DFT results

With PET-OMAD-S (machine-learned potential), we obtain for scheelite-type NaO4I (-0.5% (001) biaxial strain) an energy relative to the unstrained cell of 0.127 meV/atom and a mean in-plane stress, positive in tension of -0.289 GPa.

With DFT (PBEsol), we obtain for BaAg2SiSe2Te2 [Fmm2] ([001] axis strained uniaxially by +1%) an energy relative to the unstrained cell of 0.177 meV/atom and a uniaxial stress, positive in tension of 0.226 GPa.

With PET-OMat-S (machine-learned potential), we obtain for IrNi5 [C2/m] ([001] axis strained uniaxially by +0.8%) an energy relative to the unstrained cell of 0.558 meV/atom and a uniaxial stress, positive in tension of 1.954 GPa.

Calculations on Cs2SiH6 [Fm-3m] (-2% uniaxial strain along [001]) with MS2 yield an energy relative to the unstrained cell of 0.713 meV/atom and a uniaxial stress, positive in tension of -0.443 GPa.

Calculations on BeCdZnSe3 [Imm2] ([010] axis strained uniaxially by -2.4%) with MACE-MPA-0 (machine-learned potential) yield an energy relative to the unstrained cell of 3.267 meV/atom and a uniaxial stress, positive in tension of -1.883 GPa.

Calculations on Ge5Si4C3 [Pm] (+3.6% shear strain between [001] and [010]) with SevenNet-0 (machine-learned potential) yield an energy relative to the unstrained cell of 1.949 meV/atom and a shear stress of 1.021 GPa.

With PET-OMat-S (machine-learned potential), we obtain for tricalcium divanadate (Ca3V2O8) [C2/m] ([010] axis strained uniaxially by -1.5%) an energy relative to the unstrained cell of 1.026 meV/atom and a uniaxial stress, positive in tension of -1.583 GPa.

Calculations on In8NAs7 [R3] (shear strain of +4.5% between the [1-100] and [0001] directions) with DFT (PBEsol) yield an energy relative to the unstrained cell of 3.780 meV/atom and a shear stress of 1.115 GPa.

With MACE-MPA-0 (machine-learned potential), we obtain for Co7Pd [P-6m2] (+1% (10-10) biaxial strain) an energy relative to the unstrained cell of 2.451 meV/atom and a mean in-plane stress, positive in tension of 3.342 GPa.

With r2SCAN meta-GGA, we obtain for Ta7Co6 μ phase (uniaxially strained by +3% along [0001], zero transverse strain) (remark: doubtful) an energy relative to the unstrained cell of 15.80 meV/atom.

With MACE-MPA-0 (machine-learned potential), we obtain for ordered Si0.125Ge0.875 [P-4m2] ([001] axis strained uniaxially by -3%) an energy relative to the unstrained cell of 5.083 meV/atom and a uniaxial stress, positive in tension of -2.271 GPa.

With PET-OMAD-S (machine-learned potential), we obtain for V5Ir [Cmmm] (-1.5% biaxial strain in the (100) plane) an energy relative to the unstrained cell of 5.706 meV/atom and a mean in-plane stress, positive in tension of -4.961 GPa.

Calculations on Nb5CuAl4 [P4/mmm] (+1.6% biaxial strain in the (110) plane) with PET-OMat-S (machine-learned potential) yield an energy relative to the unstrained cell of 1.313 meV/atom and a mean in-plane stress, positive in tension of 0.907 GPa.

Calculations on V2NiRu7Si6 [Fmm2] (-1.5% (001) biaxial strain) with MACE-MPA-0 (machine-learned potential) yield an energy relative to the unstrained cell of 6.417 meV/atom and a mean in-plane stress, positive in tension of -5.396 GPa.

Calculations on molybdic oxide (MoO3) [Cmcm] ([100] axis strained uniaxially by +2%) with r2SCAN+rVV10 yield an energy relative to the unstrained cell of 7.164 meV/atom and a uniaxial stress, positive in tension of 9.779 GPa.

With r2SCAN+D3(BJ), we obtain for NaTiSe4 [P21/c] (+1% (010) biaxial strain) an energy relative to the unstrained cell of 0.925 meV/atom and a mean in-plane stress, positive in tension of 0.623 GPa.

With EAM (force field), we obtain for Ag4Au4Al [Cm] (+1% (001) biaxial strain) an energy relative to the unstrained cell of 0.871 meV/atom and a mean in-plane stress, positive in tension of 0.788 GPa.

With MACE-MPA-0+D3(BJ) (machine-learned potential), we obtain for IrSbTe [P213] (+2% biaxial strain in the (111) plane, other dimensions held) an energy relative to the unstrained cell of 17.17 meV/atom and a mean in-plane stress, positive in tension of 5.906 GPa.

With DFT (PBEsol), we obtain for disodium oxide (Na2O) [Fd-3m] (+1% (111) biaxial strain) an energy relative to the unstrained cell of 0.487 meV/atom and a mean in-plane stress, positive in tension of 0.192 GPa.

With MEAM (force field), we obtain for Pd7Al3 [C2/m] ((010) in-plane biaxial strain of -2.4%, no out-of-plane cell relaxation) an energy relative to the unstrained cell of 20.03 meV/atom and a mean in-plane stress, positive in tension of -10.40 GPa.

With PET-OMAD-S (machine-learned potential), we obtain for ordered ScAs0.5Sb0.5 [R-3m] ((10-10) in-plane biaxial strain of +1.5%, no out-of-plane cell relaxation) an energy relative to the unstrained cell of 5.186 meV/atom and a mean in-plane stress, positive in tension of 2.447 GPa.

With HSE06 hybrid DFT, we obtain for In3Ag2Co2Sb3 [P3m1] (-3.6% uniaxial strain along [1-100]) (remark: doubtful) an energy relative to the unstrained cell of 4.398 meV/atom.

With DFT (PBEsol), we obtain for ordered Ga0.4Al0.6N [Imm2] (shear strain of +2.25% between the [001] and [100] directions) an energy relative to the unstrained cell of 2.850 meV/atom and a shear stress of 3.750 GPa.

Calculations on B4P3As [I-42m] (-3% uniaxial strain along [001]) with GFN1-xTB (tight binding) yield an energy relative to the unstrained cell of 8.756 meV/atom and a uniaxial stress, positive in tension of -7.547 GPa.